Computed values

compound	system	theory	remark	result
initially clean buckled-dimer Si(100)-p(2×2) with 16.9 F atoms added per nm²	one impact of a neutral 25 eV Ar atom, perpendicular incidence, target point 0.1 Å from the highest Si, line 1.43 Å from F lying 0.7 Å above the top and 1.53 Å from F lying 0.7 Å above the top, substrate at 0 K	r2SCAN molecular dynamics	not checked against measurements; the total energy wasn't well conserved; one trajectory, not a mean	E_kin(reflected Ar) 0.89 eV; E_out/Ein for reflected Ar 3.6 %; kinetic energy of the SiF2 ejected from the front 1.59 eV; rotational and vibrational kinetic energy of the SiF2 ejected from the front (as it comes clear) 1.13 eV
rearranged configuration of F- and NH-bearing amorphous Si3N4	one impact of a neutral 50 eV Ar atom, θ = 30°, impact parameters 1.59 Å to H at 1.0 Å below the top and 1.66 Å to N at 1.8 Å below the top, T = 0 K	PBEsol molecular dynamics	not checked against measurements; one trajectory, not a mean; a learned potential made the glass	E_kin(reflected Ar) 2.13 eV; E_out/Ein for reflected Ar 4.3 %